Simulation summary

Crystal; Symmetry; Functional; Remark; Specific surface energy [J m⁻²]
(111) Ga₄SnS₄ surface; Pa3̄; r²SCAN; may be polar; 0.72